First-principles data

the gas-phase dissociative ionization e⁻ + TiCp(OH)3 → TiCp(OH)2⁺ + OH + 2 e⁻; ωB97M-V//ωB97X-D3(BJ) (remark: not checked against measurements); thermodynamic threshold (T = 0 K): 10.69 eV
the gas-phase dissociative ionization e⁻ + Ta(O)H(OiPr)2 → TaO(OiPr)2 + H⁺ + 2 e⁻; ωB97M-V//ωB97X-D3(BJ) (remark: not checked against measurements); thermodynamic threshold (T = 0 K): 16.96 eV
loss of Cl⁻ from ReO2Cl on gas-phase electron attachment to leave neutral ReO2; B2GP-PLYP-D3(BJ)//ωB97X-D3(BJ) (remark: not checked against measurements); thermodynamic threshold (T = 0 K): 1.43 eV
gas-phase dissociative ionization e⁻ + InMe2(NiPr2) → InMe2 + NiPr2⁺ (rearranged) + 2 e⁻; ωB97M-V//ωB97X-D3(BJ) (remark: not checked against measurements); thermodynamic threshold (T = 0 K): 7.78 eV
the gas-phase dissociative ionization e⁻ + PdH → Pd⁺ + H + 2 e⁻; r2SCAN-D4//ωB97X-D3(BJ) (remark: not checked against measurements; includes a large, rough spin-orbit shift); thermodynamic threshold (T = 0 K): 10.96 eV
the gas-phase dissociative ionization e⁻ + Y(MeCp) → Y + MeCp⁺ + 2 e⁻; ωB97M-V//ωB97X-D3(BJ) (remark: not checked against measurements; a ground state's spin is unsure; an atom's spin-orbit lowering may be too small); thermodynamic threshold (T = 0 K): 11.98 eV
H⁻ formation from gaseous CH2SiH3 by electron-induced ion-pair dissociation, leaving SiH2CH2⁺, parent molecule: silylmethyl radical; CCSD(T)//ωB97X-D3(BJ) (remark: not checked against measurements); thermodynamic threshold (T = 0 K): 10.40 eV
the gas-phase dissociative ionization e⁻ + RuCl2(CO) → RuCl2 + CO⁺ + 2 e⁻; PBE0-D3(BJ)//ωB97X-D3(BJ) (remark: not checked against measurements); thermodynamic threshold (T = 0 K): 15.43 eV